[r2SCAN+rVV10] otherwise H-passivated (110) surface of Si, gain peak (mostly the Si-H stretch of SiH bonded to Si) in the infrared difference spectrum (after less before, reacting groups only, field normal to the surface, 20 cm-1 line width) of the step Si2H5* → SiH* + SiH4(g) (at two bonded surface atoms (Si-Si2H5 and Si-H)), 1.3 nm² per periodic cell (remark: not checked against measurements; this method's intensities are noisy on Si and Ge, and weak ones by twofold or more; the product may have lower forms): infrared intensity gained (per cell, as that of one line of the same height) = 3.2 km/mol
[r2SCAN+rVV10] amorphous SiO₂ surface with 4.1 OH groups per nm², gain peak (mostly the O-H stretch of hydrogen-bonded OH bonded to Hf and Si) in the infrared difference spectrum (after less before, reacting groups only, field normal to the surface, 20 cm-1 line width) of the step O-H* + HfCl4 → O-HfCl3* + HCl, 1.5 nm² per periodic cell (remark: not checked against measurements; one small patch, and a learned potential made the glass; the product may have lower forms): infrared intensity gained (per cell, as that of one line of the same height) = 94 km/mol